Computed values

tetragonal intermetallic MnFeAl4 in P4/mmm by HSE -> volume 12.8 Å³/atom
BaInO3 in Pm-3m by SOGGA -> volume 14.8 Å³/atom
tetragonal Fr2WOCl5 in I4mm by HSE -> volume 32.8 Å³/atom
Sc7AlN8 in P4/mmm by GGA-PBEsol -> volume 10.8 Å³/atom
orthorhombic intermetallic BaIn2 in Imma by WC -> volume 31.5 Å³/atom
triclinic Ba3As2P4N8O6 in P-1, -2.4% uniaxial strain parallel to [001] by r²SCAN -> volume 13.6 Å³/atom
tetragonal lanthanum yttrium scandium antimonide (LaY3Sc4Sb4) in I4mm by GGA-PBEsol -> volume 25.5 Å³/atom
Ga4PSb3 in R3m by r²SCAN -> volume 26.6 Å³/atom